Ni₁₂Mn₃Sb(001) in #123
functional: PET-MAD, on structures that it relaxed and DFT didn't
remark: on (001), next to Ni
barrier to splitting adsorbed H2 by a learned potential, which relaxed the structures: 0.15 eV
transition-state energy for splitting H2 by a learned potential, which relaxed the structures: -0.03 eV
energy of H2's fragments side by side by a learned potential, which relaxed the structures: -0.86 eV

Ni₇B₃(101̄0) in #186
functional: PET-MAD, on structures that it relaxed and DFT didn't
remark: on (10−10), next to Ni
barrier to splitting adsorbed H2 by a learned potential, which relaxed the structures: 0.13 eV
transition-state energy for splitting H2 by a learned potential, which relaxed the structures: -0.59 eV
energy of H2's fragments side by side by a learned potential, which relaxed the structures: -1.00 eV

GaTa₄B(100) in #124
functional: PET-MAD, on structures that it relaxed and DFT didn't
remark: on (100), next to Ta
barrier to splitting adsorbed H2 by a learned potential, which relaxed the structures: 0.01 eV
transition-state energy for splitting H2 by a learned potential, which relaxed the structures: -0.49 eV
energy of H2's fragments side by side by a learned potential, which relaxed the structures: -1.98 eV

La3Ni4Si4 in Immm, (114) surface
functional: PET-MAD, on structures that it relaxed and DFT didn't
remark: on (114), next to Ni
barrier to splitting adsorbed H2 by a learned potential, which relaxed the structures: 0.00 eV

ZnNi₄Sc(111) in #216
functional: PET-MAD, on structures that it relaxed and DFT didn't
remark: on the Zn side of (111), next to Ni
barrier to splitting adsorbed H2 by a learned potential, which relaxed the structures: 0.08 eV
transition-state energy for splitting H2 by a learned potential, which relaxed the structures: -0.71 eV